Computed values

ordered Ta0.75Nb0.25S2 in Pmm2 by PBE+D3(BJ) (remark: doubtful) => density of states within about 0.4 eV of the Fermi level 0.626 states/eV per atom
TaNb7C2N2 in Pm by DFT-r2SCAN => density of states within about 0.4 eV of the Fermi level 0.403 states/eV per atom, energy of mixing from Nb4CN and Ta4CN in the P21/m structure -0.176 meV/atom
CSi3 in P3m1, substitutional arsenic impurity at the carbon site (site 1 of 2), 1 in every 8 substituted by DFT-PBEsol => density of states within about 0.4 eV of the Fermi level 0.163 states/eV per atom
tetratantalum hafnium pentacarbide in R-3m by DFT-r2SCAN => density of states within about 0.4 eV of the Fermi level 0.270 states/eV per atom
Hf2Ta3C5 in R-3m, substitutional nitrogen impurity at the carbon site (site 2 of 3), 6.67% N substitution by DFT-PBE => density of states within about 0.4 eV of the Fermi level 0.251 states/eV per atom
Ti6MoWC2N2 in C2 by DFT-PBE => density of states within about 0.4 eV of the Fermi level 0.528 states/eV per atom, energy of mixing from Ti3WCN and Ti3MoCN in the Imm2 structure -0.476 meV/atom
LiMg7 in P-6m2 by DFT-PBEsol => density of states within about 0.4 eV of the Fermi level 0.397 states/eV per atom
epsilon-dititanium nitride, neutral nitrogen vacancy, 24-atom host supercell by DFT-r2SCAN => density of states within about 0.4 eV of the Fermi level 0.559 states/eV per atom
CsCl-type MnZn, substitutional cadmium impurity at the zinc site, 1 in every 16 substituted by optB86b-vdW => density of states within about 0.4 eV of the Fermi level 0.656 states/eV per atom, net spin moment of the cell 0.000 μB, largest spin moment on one atom 3.322 μB
Ge2Si5C in Pmm2 by DFT-PBEsol => density of states within about 0.4 eV of the Fermi level 0.067 states/eV per atom
ordered Ni2Ge0.25Si0.75 in Pm, substitutional cobalt impurity at the nickel site (site 5 of 8), 1 in every 16 substituted by DFT-PBEsol => density of states within about 0.4 eV of the Fermi level 0.433 states/eV per atom
MnPTe3, substitutional beryllium impurity at the phosphorus site in a sheet, 1 in every 6 substituted by DFT-PBE => density of states within about 0.4 eV of the Fermi level 0.527 states/eV per atom, spin polarisation near the Fermi level 34.14 %, net spin moment of the cell 22.9 μB, largest spin moment on one atom 3.674 μB